Calculated properties

We ran r2SCAN+D3(BJ) on Al1 Au2 Ga1 S4 (space group No. 23) and found that its direction-averaged hole mass mh (harmonic mean) is 0.289 m0, its Hill shear modulus is 18.31 GPa, its Hill Young's modulus EH is 46.25 GPa, its mixing energy relative to AuAlS2 and AuGaS2 in the Ibam structure is 2.312 meV/atom and its ν_VRH is 0.263.
We ran HSE on beta-osmium tetraphosphide (space group No. 2) and found that its calculated E_gap is 2.04 eV. Experimentally, OsP4 (P-1) has a band gap of 0.6 eV (h, triclinic, powder, 450 to 500 K, thermal gap, twice the resistivity activation energy, resistivity vs temperature).
When a neutral H interstitial in SrMg2Rh2 (space group I4/mmm) (25-atom cell) is calculated with mTASK, the average DOS within approximately ±0.4 eV of the Fermi level is 0.303 states/eV per atom.
When Al2 Hf1 Pd8 (space group No. 71) is calculated with GGA-PBEsol, the average DOS within approximately ±0.4 eV of the Fermi level is 0.348 states/eV per atom.
When P4 S1 Sc8 Se3 (space group No. 42) is calculated with r²SCAN, the average DOS within approximately ±0.4 eV of the Fermi level is 0.370 states/eV per atom and the mixing energy relative to Sc2PSe and Sc2PS in the Pmmn structure is 3.323 meV/atom.
When C2 N2 Nb3 Ti1 (space group No. 139) is calculated with LDA, the average DOS within approximately ±0.2 eV of the Fermi level is 0.407 states/eV per atom.
We ran GGA-PBEsol on a neutral Tl vacancy in Rb2KTlI4 (space group P2/m) (32-atom cell, from the pure elements) and found that its E_form is 2.08 eV.
We ran r²SCAN on a neutral Al-site vacancy (next to 8 Al and 4 Ti) in Al4 Mo1 Ti1 (space group No. 119) (simulation box of 48 atoms) and found that its average DOS within approximately ±0.4 eV of the Fermi level is 0.576 states/eV per atom.